Calculated properties

| formula | symmetry | system | functional | remark | result |
|---|---|---|---|---|---|
| magnesium metasilicate | R3c | - | rigid-ion Morse (force field) | - | lowest optical phonon at the zone centre (negative if imaginary) 200.6 cm⁻¹ |
| InNa2AgO2 | I4mm | - | DFT (PBEsol) | - | lowest optical phonon at the zone centre (negative if imaginary) 36.74 cm⁻¹ |
| CsTlSnF6 | P3m1 | - | DFT (PBEsol) | - | lowest optical phonon at the zone centre (negative if imaginary) 25.45 cm⁻¹ |
| orthorhombic ruthenium diboride | - | +0.8% biaxial strain in the (001) plane | MACE-MPA-0 (machine-learned potential) | - | lowest optical phonon at the zone centre (negative if imaginary) 142.8 cm⁻¹ |
| NaCuSe | P4/nmm | - | DFT (PBEsol) | - | lowest optical phonon at the zone centre (negative if imaginary) 50.02 cm⁻¹ |
| B2NP | P-6m2 | - | SevenNet-l3i5+D3(BJ) (machine-learned potential) | doubtful: it relaxed to a cell whose proportions differ from the given one's by over 8% | lowest optical phonon at the zone centre (negative if imaginary) -358.8 cm⁻¹ |
| potassium hexabromotellurate(IV) | Fm-3m | at 2 GPa | MACE-MPA-0 (machine-learned potential) | - | lowest optical phonon at the zone centre (negative if imaginary) -36.88 cm⁻¹ |
| ScPtSn2 | P4/mmm | - | MACE-MPA-0 (machine-learned potential) | - | lowest optical phonon at the zone centre (negative if imaginary) -27.80 cm⁻¹ |
| In5P2As2Sb | R3m | - | SevenNet-0 (machine-learned potential) | - | lowest optical phonon at the zone centre (negative if imaginary) 24.33 cm⁻¹ |
| Ta3SeI7 | P63mc | at 4 GPa | PET-MAD-S 1.6+D3(BJ) (machine-learned potential) | - | lowest optical phonon at the zone centre (negative if imaginary) 27.52 cm⁻¹ |
| tetragonal Bi2Pd | - | -1.2% biaxial strain in the (001) plane | PBE+D3(BJ) | - | lowest optical phonon at the zone centre (negative if imaginary) 44.22 cm⁻¹ |
| In2AlN2Sb | I-4m2 | - | PET-MAD-S 1.6 (machine-learned potential) | - | lowest optical phonon at the zone centre (negative if imaginary) -65.02 cm⁻¹ |
| HfSiC2 | P63mc | - | DFT (PBEsol) | - | lowest optical phonon at the zone centre (negative if imaginary) 45.76 cm⁻¹ |
| InLuO3 | R32 | on the lattice of GaLuO3 | DFT (PBE) | - | lowest optical phonon at the zone centre (negative if imaginary) 125.6 cm⁻¹ |
| Ge3Si3N8 | C2 | - | PET-OMat-S (machine-learned potential) | - | lowest optical phonon at the zone centre (negative if imaginary) 179.8 cm⁻¹ |
| YAlN2 | P4/mmm | on the lattice of YScN2 | DFT (PBEsol) | - | lowest optical phonon at the zone centre (negative if imaginary) -323.1 cm⁻¹ |
| vanadium(IV) sulfide | P-3m1 | - | DFT-LDA | - | lowest optical phonon at the zone centre (negative if imaginary) 260.3 cm⁻¹ |
| In2GeHfO7 | Cm | - | MACE-MPA-0 (machine-learned potential) | - | lowest optical phonon at the zone centre (negative if imaginary) 78.78 cm⁻¹ |
| BeTeO4 | I-4 | - | DFT (r2SCAN) | - | lowest optical phonon at the zone centre (negative if imaginary) 157.5 cm⁻¹; mean electronic relative permittivity 2.860; long-wavelength refractive index (mean over directions) 1.691; birefringence (extraordinary less ordinary index) 0.036 |
| PbCdF4 | P4/mmm | - | DFT (PBE) | - | lowest optical phonon at the zone centre (negative if imaginary) 75.22 cm⁻¹; mean electronic relative permittivity 3.158; long-wavelength refractive index (mean over directions) 1.777; birefringence (extraordinary less ordinary index) 0.014 |
| InBN2 | P3m1 | - | LAK | - | lowest optical phonon at the zone centre (negative if imaginary) 48.15 cm⁻¹ |
| Ba2RuTaO6 | Fm-3m | - | vdW-DF-C09 | - | lowest optical phonon at the zone centre (negative if imaginary) 129.9 cm⁻¹ |
| WNb2SnS8 | C2/m | - | GFN1-xTB (tight binding) | - | lowest optical phonon at the zone centre (negative if imaginary) 31.28 cm⁻¹ |
| ordered Mg0.5Zn0.5Te | P3m1 | +1.6% biaxial strain in the (0001) plane, other dimensions held | DFT (PBEsol) | - | lowest optical phonon at the zone centre (negative if imaginary) 35.46 cm⁻¹ |